DFT results

zircon-type NdCrO4(110) slab, d_slab = 5.1 Å | PBEsol+SOC | surface energy σ: 0.62 J/m²